| Formula | Symmetry | Case | Theory | Remark | Orbital contribution to the transverse MR ratio (3-axis avg., B·λ = 100 T·nm) [%] | Orbital contribution to the transverse MR ratio (3-axis avg., B·λ = 1000 T·nm) [%] | Orbital magnetoresistance with field parallel to current (average of three axes, B times mean free path = 100 T nm) [%] | Orbital magnetoresistance with field parallel to current (average of three axes, B times mean free path = 1000 T nm) [%] |
|---|---|---|---|---|---|---|---|---|
| A15 Nb3Ga | Pm-3n | geometry optimized at the r²SCAN level | PBEsol + Boltzmann transport with a constant mean free path | not checked against measurements; the lattice has imaginary phonons at 295 K in one or more functionals | 3.5 | 73 | 1.2 | 12 |
| SrHg2 | P6/mmm | r2SCAN structure | PBEsol + Boltzmann transport with a constant mean free path | not checked against measurements; the lattice has imaginary phonons at 295 K in one or more functionals | 1.8 | 40 | 0.63 | 12 |
| strontium indium nitride (Sr4In2N) | I41/amd | geometry optimized at the r²SCAN level | PBEsol + Boltzmann transport with a constant mean free path | not checked against measurements | 4.3 | 120 | 1.1 | 9.1 |
| yttrium platinum silicide (YPt2Si2) | P4/nmm | geometry optimized at the r²SCAN level | LAK + Boltzmann transport with a constant mean free path | not checked against measurements | 2.7 | 56 | 1.1 | 15 |
| La-Au compound LaAu2 | P6/mmm | geometry optimized at the r²SCAN level | LAK + Boltzmann transport with a constant mean free path | not checked against measurements; the lattice has imaginary phonons at 295 K in one or more functionals | 1.1 | 37 | 0.44 | 8.5 |
| K (potassium metal) | Cmcm | r2SCAN-relaxed structure, a < b < c | PBEsol + Boltzmann transport with a constant mean free path | not checked against measurements; in the main functional it relaxed into a higher symmetry | 0.60 | 8.3 | 0.005 | 0.014 |
| Ni2GeP | Pbcm | r2SCAN-relaxed structure, c < b < a | LAK + Boltzmann transport with a constant mean free path | not checked against measurements | 4.3 | 78 | 2.3 | 28 |
| PdSbTe | P213 | geometry optimized at the r²SCAN level | HSE06 + Boltzmann transport with a constant mean free path | not checked against measurements | 1.3 | 48 | 0.85 | 33 |
| Sr-Pd-Ga compound SrPdGa3 | Cmcm | r2SCAN cell and atomic positions, with b > a > c | LAK + Boltzmann transport with a constant mean free path | not checked against measurements | 2.6 | 50 | 1.4 | 23 |
| LaIrSi3 | I4mm | r2SCAN structure | r2SCAN + Boltzmann transport with a constant mean free path | not checked against measurements | 0.81 | 31 | 0.34 | 11 |
| lanthanum rhodium arsenide (LaRhAs) | I41md | geometry optimized at the r²SCAN level | HSE06 + Boltzmann transport with a constant mean free path | not checked against measurements | 1.3 | 38 | 0.36 | 9.3 |
| B2 AuCd | - | geometry optimized at the r²SCAN level | PBEsol + Boltzmann transport with a constant mean free path | not checked against measurements; the lattice has imaginary phonons at 295 K in one or more functionals | 0.43 | 17 | 0.18 | 6.4 |